DFT results

At the r2SCAN+rVV10 level, the (001) surface of Cs2CdGeTe4 (Fddd) shows a surface energy of 0.1 J/m2. According to r²SCAN, ordered Ba0.5Ca0.5Hg2 (0001) (P6/mmm) has a surface energy of 0.6 J/m2.